DFT results

With r2SCAN, we obtain for Ga<sub>2</sub>Pt<sub>3</sub>Rh (Pmc2<sub>1</sub>) a states at the Fermi level per eV per atom of its element (Rh 4d) of 0.92, a states at the Fermi level per eV per atom of its element (Pt 5d) of 0.34, a states at the Fermi level per eV per atom of its element (Ga 4s) of 0.050 and a states at the Fermi level per eV per atom of its element (Ga 4p) of 0.15. Calculations on AuRhSr<sub>3</sub> (P2<sub>1</sub>/c) with r2SCAN yield a states at the Fermi level per eV per atom of its element (Sr 4d) of 0.34, a states at the Fermi level per eV per atom of its element (Rh 4d) of 0.36 and a states at the Fermi level per eV per atom of its element (Au 5d) of 0.019. With r²SCAN+rVV10, we obtain for Ag2SbAsTe4 (P2/m) a states at the Fermi level per eV per atom of its element (Ag 4d) of 0.068, a states at the Fermi level per eV per atom of its element (Sb 5s) of 0.14, a states at the Fermi level per eV per atom of its element (Sb 5p) of 0.13, a states at the Fermi level per eV per atom of its element (As 4s) of 0.032, a states at the Fermi level per eV per atom of its element (As 4p) of 0.26 and a states at the Fermi level per eV per atom of its element (Te 5s) of 0.012. Calculations on CrAlB4 (Immm) with r2SCAN yield a states at the Fermi level per eV per atom of its element (Cr 3d) of 0.56, a states at the Fermi level per eV per atom of its element (Al 3p) of 0.015 and a states at the Fermi level per eV per atom of its element (B 2p) of 0.060.